{"compound": "copper", "space_group": "Fm-3m, cubic", "system": "solute Pd on the (111) surface, 12.4 Å terraces separated by type-A steps on unreconstructed (557), with one Pd atom adsorbed in a threefold hcp terrace hollow for every 7.6 Å of step", "method": "PBEsol", "z − z(unrelaxed terrace) [angstrom]": 1.87, "shortest Pd-Cu interatomic distance [angstrom]": 2.43}
{"compound": "monoclinic (P21/c) ZrO2 with Sc on 6.25% of cation sites and Cl on 3.12% of anion sites", "system": "zero external stress, random alloy modelled by one Zr30Sc2O62Cl2 SQS", "method": "r2SCAN+rVV10", "effective coordination number (ECN) of Cl": 3.3, "average bond distance of Cl to its bonded neighbors [angstrom]": 2.545}
{"compound": "interstitial Si near the interface of HfO2/SiO2 on Si(001)", "system": "2.2 Å into the amorphous SiO2 from interface 2, the first interface of SiO2 with HfO2, bonded to 4 O at charge +2, bonded to 2 O at charge 0, Fermi level at the VBM of Si, against Si", "method": "r2SCAN", "remark": "one site in one model; its depth differs with its charge; not checked against measurements", "defect formation energy E_f for q = +1 [eV]": 2.13}
{"compound": "HfZrO4", "space_group": "Cmmm", "system": "W on Hf's site", "method": "r2SCAN", "remark": "the spin is unsure", "local magnetic moment on the W atom in charge state -3, within its PAW sphere [μ_B]": 0.89}
{"compound": "zinc blende gallium phosphide", "system": "vacant phosphorus site (Va_P), net spin moment: 1 μB for charge -2, 0 μB for charge -3", "method": "HSE06", "remark": "one charge is never the lowest (negative U); the same atoms are lower as another defect; such energies were too low in their lab check", "vertical photoionization energy for electron emission from charge state -3 [eV]": 0.66, "vertical luminescence energy for valence-band hole capture, initial defect charge -3 [eV]": 1.60}
{"compound": "rhombohedral bismuth telluride", "system": "germanium incorporated on the tellurium sublattice (Ge_Te), 6c site, 3 Bi and 2 Te neighbors at an average distance of 3.36 Å", "method": "DD-RSH-CAM", "nearest-neighbour Ge–Te distance, charge state +4 [angstrom]": 2.70, "Ge displacement from the ideal lattice site, charge state +4 [angstrom]": 2.11, "nearest-neighbour Ge–Bi distance, charge state -1 [angstrom]": 2.89, "Ge displacement from the ideal lattice site, charge state -1 [angstrom]": 0.16}
{"compound": "amorphous VSi2", "system": "melt-quenched, begun with parallel moments, atoms at rest", "method": "r2SCAN + Kubo-Greenwood on PBEsol geometries", "remark": "the same calculation in PBEsol missed its lab check on glasses; such Si-rich glasses come out far too low; some moments ended antiparallel, which may not be the lowest order; not fully relaxed; this functional tends to overestimate metals' moments; a learned potential made the glass", "residual resistivity for spin along the initial magnetization, that channel alone [uOhm cm]": 480, "residual resistivity of the antiparallel spin channel taken alone [uOhm cm]": 410}
{"compound": "interstitial Cl in amorphous Ga-Zn oxide (Ga:Zn = 2:1)", "system": "mean over sites", "method": "HSE06 + transition-state theory with r2SCAN prefactors", "remark": "a learned potential made the glass; not checked against measurements; a lower hop is often missed; one hop doesn't show how mobile it is", "log₁₀ of the minimum-barrier Cl site-to-site hop rate (per s), charge -1, at 100 °C": -5.0, "log₁₀ of the minimum-barrier Cl site-to-site hop rate (per s), charge -1, at 250 °C": 0.0, "log₁₀ of the minimum-barrier Cl site-to-site hop rate (per s), charge -1, at 400 °C": 2.8}